Calculated properties

With harmonic transition-state theory on rev-vdW-DF2, we obtain for the reaction Nb(N(CH3)2)5* → Nb(CH3NCH2)(N(CH3)2)4* + H* on Si-terminated NbSi2(10-12) (remark: this method missed its lab check on barriers) a log10 of the forward rate coefficient in s⁻¹ at 200 °C of 11.5, a log10 of the forward rate coefficient in s⁻¹ at 300 °C of 11.9, a log10 of the forward rate coefficient in s⁻¹ at 400 °C of 12.1, a log10 of the site-normalized backward rate constant in s⁻¹ at unit coverages, 300 °C of 7.8 and a log10 γ at 300 °C, γ = reaction probability per gas-surface collision of 0.0.

With harmonic transition-state theory on optB88-vdW//rev-vdW-DF2, we obtain for the decomposition of surface-bound MoO2Br2 to surface-bound MoOBr2 and O on Mo(110) with 5.3 coadsorbed Br atoms per nm² (1.12 nm² cell) (remark: the same calculation in rev-vdW-DF2 missed its lab check on clean surfaces' barriers; the layer rearranges into a higher form than its reference, and a lower one may exist; the saddle has no imaginary mode on a rigid slab; may be too fast, as any rise to the separated fragments isn't counted) a log10 of the forward rate coefficient in s⁻¹ at 200 °C of 11.7, a log10 of the forward rate coefficient in s⁻¹ at 300 °C of 11.9 and a log10 of the forward rate coefficient in s⁻¹ at 400 °C of 12.0.

Calculations on dissociation of adsorbed TaCl5 into TaCl4* and Cl* on Si-terminated TaSi2(10-12) with harmonic transition-state theory on optB88-vdW//rev-vdW-DF2 (remark: the same calculation in rev-vdW-DF2 missed its lab check on barriers) yield a log10 of the forward rate coefficient in s⁻¹ at 200 °C of 10.3, a log10 of the forward rate coefficient in s⁻¹ at 300 °C of 10.8, a log10 of the forward rate coefficient in s⁻¹ at 400 °C of 11.1, a log10 of the site-normalized backward rate constant in s⁻¹ at unit coverages, 300 °C of 6.8 and a log10 γ at 300 °C, γ = reaction probability per gas-surface collision of 0.0.

With harmonic transition-state theory on RPBE//rev-vdW-DF2, we obtain for the reaction Al(CH3)F2* → AlF2* + CH3* on Al/Ni-terminated NiAl(110) a log10 of the forward rate coefficient in s⁻¹ at 200 °C of 3.3, a log10 of the forward rate coefficient in s⁻¹ at 300 °C of 5.0, a log10 of the forward rate coefficient in s⁻¹ at 400 °C of 6.1, a log10 of the site-normalized backward rate constant in s⁻¹ at unit coverages, 300 °C of 11.8 and a log10 γ at 300 °C, γ = reaction probability per gas-surface collision of -4.4.

Calculations on the reaction Co(CH3N(CH2)CH2CH2N(CH3)CH3)Cl2* → CoCl2* + CH3N(CH2)CH2CH2N(CH3)CH3* on Al/Co-terminated CoAl(110) with harmonic transition-state theory on RPBE//rev-vdW-DF2 (remark: the barrier may be too low, as DFT didn't follow the whole path) yield a log10 of the forward rate coefficient in s⁻¹ at 200 °C of 4.8, a log10 of the forward rate coefficient in s⁻¹ at 300 °C of 6.3, a log10 of the forward rate coefficient in s⁻¹ at 400 °C of 7.3 and a log10 of the site-normalized backward rate constant in s⁻¹ at unit coverages, 300 °C of 5.4.

With harmonic transition-state theory on rev-vdW-DF2, we obtain for the surface reaction Mo(NH3)Cl(ads) → Mo(NH3)(ads) + Cl(ads) on the Mo/N-terminated (001) plane of β-Mo2N (remark: this method missed its lab check on barriers) a log10 of the forward rate coefficient in s⁻¹ at 200 °C of 10.3, a log10 of the forward rate coefficient in s⁻¹ at 300 °C of 10.7, a log10 of the forward rate coefficient in s⁻¹ at 400 °C of 11.0 and a log10 of the site-normalized backward rate constant in s⁻¹ at unit coverages, 300 °C of 11.9.

Calculations on the elementary step NH3* + O* → NH2* + OH* on Ir(111) with harmonic transition-state theory on optB88-vdW//rev-vdW-DF2 (remark: the same calculation in rev-vdW-DF2 missed its lab check on barriers) yield a log10 of the forward rate constant in s⁻¹ at 200 °C, per site at unit coverages of 3.0, a log10 of the forward rate constant in s⁻¹ at 300 °C, per site at unit coverages of 4.6, a log10 of the forward rate constant in s⁻¹ at 400 °C, per site at unit coverages of 5.8 and a log10 of the site-normalized backward rate constant in s⁻¹ at unit coverages, 300 °C of 10.4.

Calculations on *Al(C2H5)3Cl → *Al(C2H5)3 + *Cl on the Al/Rh-terminated RhAl(110) facet with harmonic transition-state theory on optB88-vdW//rev-vdW-DF2 (remark: the same calculation in rev-vdW-DF2 missed its lab check on barriers; the barrier may be too low, as DFT didn't follow the whole path) yield a log10 of the forward rate coefficient in s⁻¹ at 200 °C of 10.4, a log10 of the forward rate coefficient in s⁻¹ at 300 °C of 10.9, a log10 of the forward rate coefficient in s⁻¹ at 400 °C of 11.2 and a log10 of the site-normalized backward rate constant in s⁻¹ at unit coverages, 300 °C of 7.1.

Calculations on dissociation of adsorbed AlF2I into AlFI* and F* on Al-terminated Al3Ta(110) with harmonic transition-state theory on RPBE//rev-vdW-DF2 yield a log10 of the forward rate coefficient in s⁻¹ at 200 °C of 5.5, a log10 of the forward rate coefficient in s⁻¹ at 300 °C of 6.8, a log10 of the forward rate coefficient in s⁻¹ at 400 °C of 7.8, a log10 of the site-normalized backward rate constant in s⁻¹ at unit coverages, 300 °C of 12.4 and a log10 γ at 300 °C, γ = reaction probability per gas-surface collision of 0.0.

Calculations on dissociation of adsorbed CHCHCHC into CCHCHC* and H* on Si-terminated C54 TiSi2(111) with harmonic transition-state theory on RPBE//rev-vdW-DF2 (remark: the surface itself rearranges) yield a log10 of the forward rate coefficient in s⁻¹ at 200 °C of 3.3, a log10 of the forward rate coefficient in s⁻¹ at 300 °C of 5.1, a log10 of the forward rate coefficient in s⁻¹ at 400 °C of 6.4 and a log10 of the site-normalized backward rate constant in s⁻¹ at unit coverages, 300 °C of 8.1.

Calculations on the reaction SiHCH3* → CH3* + SiH* on Si-terminated tetragonal MoSi2(112) with harmonic transition-state theory on rev-vdW-DF2 (remark: this method missed its lab check on barriers) yield a log10 of the forward rate coefficient in s⁻¹ at 200 °C of 1.8, a log10 of the forward rate coefficient in s⁻¹ at 300 °C of 3.7 and a log10 of the forward rate coefficient in s⁻¹ at 400 °C of 5.0.

Calculations on the reaction Ru(dmpd)2* → Ru(CH3C(CH)CHC(CH2)CH3)(dmpd)* + H* on Ru(0001) precovered with 7.5 NH per nm² (1.59 nm² cell, dmpd: 2,4-dimethylpentadienyl) with harmonic transition-state theory on RPBE//rev-vdW-DF2 (remark: the barrier may be too high, as the path starts above the reactants' lowest state; may be too fast, as any rise to the separated fragments isn't counted; the reactant is unbound in this method, so this means little) yield a log10 of the forward rate coefficient in s⁻¹ at 200 °C of -0.5, a log10 of the forward rate coefficient in s⁻¹ at 300 °C of 1.8 and a log10 of the forward rate coefficient in s⁻¹ at 400 °C of 3.4.

With harmonic transition-state theory on rev-vdW-DF2, we obtain for the reaction Al(CH3)3F* → Al(CH3)2F* + CH3* on Al-terminated γ-TiAl(110) (remark: this method missed its lab check on barriers) a log10 of the forward rate coefficient in s⁻¹ at 200 °C of 10.1, a log10 of the forward rate coefficient in s⁻¹ at 300 °C of 10.4, a log10 of the forward rate coefficient in s⁻¹ at 400 °C of 10.6 and a log10 of the site-normalized backward rate constant in s⁻¹ at unit coverages, 300 °C of 7.8.

Calculations on the reaction Rh(EtCp)(CO)2* + O* → Rh(CO)2* + cyclo[C(CH2CH3)(O)CHCHCHCH]* on Rh(111) with harmonic transition-state theory on r2SCAN+rVV10//rev-vdW-DF2 (remark: the same calculation in rev-vdW-DF2 missed its lab check on barriers; the saddle is only one stage's, and another may be higher; DFT didn't follow the whole path; the slab's lower magnetic state isn't used) yield a log10 of the forward rate constant in s⁻¹ at 200 °C, per site at unit coverages of -5.4, a log10 of the forward rate constant in s⁻¹ at 300 °C, per site at unit coverages of -2.5, a log10 of the forward rate constant in s⁻¹ at 400 °C, per site at unit coverages of -0.4 and a log10 of the site-normalized backward rate constant in s⁻¹ at unit coverages, 300 °C of 0.1.

Calculations on the reaction C2H6* → C2H5* + H* on N-terminated ε-TaN(10-11) with harmonic transition-state theory on RPBE//rev-vdW-DF2 yield a log10 of the forward rate coefficient in s⁻¹ at 200 °C of 9.5, a log10 of the forward rate coefficient in s⁻¹ at 300 °C of 10.1, a log10 of the forward rate coefficient in s⁻¹ at 400 °C of 10.5, a log10 of the site-normalized backward rate constant in s⁻¹ at unit coverages, 300 °C of 5.5 and a log10 γ at 300 °C, γ = reaction probability per gas-surface collision of -5.3.

With harmonic transition-state theory on rev-vdW-DF2, we obtain for the reaction CH3C(N)NC(CH2)O* → CH3C(N)NCCH2* + O* on Cu(111) (remark: this method missed its lab check on barriers) a log10 of the forward rate coefficient in s⁻¹ at 200 °C of -1.2, a log10 of the forward rate coefficient in s⁻¹ at 300 °C of 1.4, a log10 of the forward rate coefficient in s⁻¹ at 400 °C of 3.2 and a log10 of the site-normalized backward rate constant in s⁻¹ at unit coverages, 300 °C of 9.7.

Calculations on the elementary step N2H4* + O* → NH2NH* + OH* on W(110) with harmonic transition-state theory on optB88-vdW//rev-vdW-DF2 (remark: the same calculation in rev-vdW-DF2 missed its lab check on barriers; the barrier may be too low, as DFT didn't follow the whole path) yield a log10 of the forward rate constant in s⁻¹ at 200 °C, per site at unit coverages of 7.5, a log10 of the forward rate constant in s⁻¹ at 300 °C, per site at unit coverages of 8.4, a log10 of the forward rate constant in s⁻¹ at 400 °C, per site at unit coverages of 9.0 and a log10 of the site-normalized backward rate constant in s⁻¹ at unit coverages, 300 °C of 8.1.

Calculations on dissociation of adsorbed AlCl3F into AlCl3* and F* on Al-terminated Al3Ti(110) with harmonic transition-state theory on RPBE//rev-vdW-DF2 yield a log10 of the forward rate coefficient in s⁻¹ at 200 °C of 11.2, a log10 of the forward rate coefficient in s⁻¹ at 300 °C of 11.5, a log10 of the forward rate coefficient in s⁻¹ at 400 °C of 11.7 and a log10 of the site-normalized backward rate constant in s⁻¹ at unit coverages, 300 °C of 9.6.

With harmonic transition-state theory on rev-vdW-DF2, we obtain for the reaction Al(Me-amd)I2* → AlI2* + Me-amd* on Al-terminated θ-CuAl2(001) (Me-amd: N,N'-dimethylacetamidinate) (remark: this method missed its lab check on barriers; only an estimate, as no saddle converged) a log10 of the forward rate coefficient in s⁻¹ at 200 °C of 9.2, a log10 of the forward rate coefficient in s⁻¹ at 300 °C of 10.1, a log10 of the forward rate coefficient in s⁻¹ at 400 °C of 10.7, a log10 of the site-normalized backward rate constant in s⁻¹ at unit coverages, 300 °C of 8.6 and a log10 γ at 300 °C, γ = reaction probability per gas-surface collision of 0.0.

Calculations on H elimination from adsorbed cyclo[CH(SiH)CHCHCHCH] to adsorbed cyclo[CH(Si)CHCHCHCH] plus adsorbed H on the Si-terminated CoSi2(111) surface with harmonic transition-state theory on rev-vdW-DF2 (remark: this method missed its lab check on barriers) yield a log10 of the forward rate coefficient in s⁻¹ at 200 °C of 3.7, a log10 of the forward rate coefficient in s⁻¹ at 300 °C of 5.3, a log10 of the forward rate coefficient in s⁻¹ at 400 °C of 6.4 and a log10 of the site-normalized backward rate constant in s⁻¹ at unit coverages, 300 °C of 3.8.

Calculations on the reaction CH3CH(CH3)NCH* → CH3CH(CH3)NC* + H* on Ni(111) with harmonic transition-state theory on rev-vdW-DF2 (remark: this method missed its lab check on barriers) yield a log10 of the forward rate coefficient in s⁻¹ at 200 °C of 6.9, a log10 of the forward rate coefficient in s⁻¹ at 300 °C of 8.1, a log10 of the forward rate coefficient in s⁻¹ at 400 °C of 9.0 and a log10 of the site-normalized backward rate constant in s⁻¹ at unit coverages, 300 °C of 4.5.

With harmonic transition-state theory on optB88-vdW//rev-vdW-DF2, we obtain for the step in which adsorbed WOCl4 and adsorbed SiI3 react to give adsorbed WOCl3 and adsorbed SiClI3 on Si-terminated tetragonal WSi2(112) (remark: the same calculation in rev-vdW-DF2 missed its lab check on barriers; close to its periodic image, so may depend on the cell's size; the barrier may be far too high, as the path may not begin at the reactant's lowest pose; only an estimate, as no saddle converged; further bonds break past the saddle) a log10 of the forward rate constant in s⁻¹ at 200 °C, per site at unit coverages of 2.8, a log10 of the forward rate constant in s⁻¹ at 300 °C, per site at unit coverages of 4.6 and a log10 of the forward rate constant in s⁻¹ at 400 °C, per site at unit coverages of 5.9.

With harmonic transition-state theory on rev-vdW-DF2, we obtain for the reaction SiCl* → Cl* + Si* on Si/Ti-terminated Ti5Si3(0001) (remark: this method missed its lab check on barriers; the program warned about an electronic state; the barrier may be too low, as DFT didn't follow the whole path) a log10 of the forward rate coefficient in s⁻¹ at 200 °C of 11.9, a log10 of the forward rate coefficient in s⁻¹ at 300 °C of 12.0, a log10 of the forward rate coefficient in s⁻¹ at 400 °C of 12.0 and a log10 of the site-normalized backward rate constant in s⁻¹ at unit coverages, 300 °C of -0.1.

With harmonic transition-state theory on optB88-vdW//rev-vdW-DF2, we obtain for dissociation of adsorbed NH2 into NH* and H* on Si-terminated Mo3Si(110) (remark: the same calculation in rev-vdW-DF2 missed its lab check on barriers) a log10 of the forward rate coefficient in s⁻¹ at 200 °C of -0.8, a log10 of the forward rate coefficient in s⁻¹ at 300 °C of 1.6, a log10 of the forward rate coefficient in s⁻¹ at 400 °C of 3.3 and a log10 of the site-normalized backward rate constant in s⁻¹ at unit coverages, 300 °C of 4.5.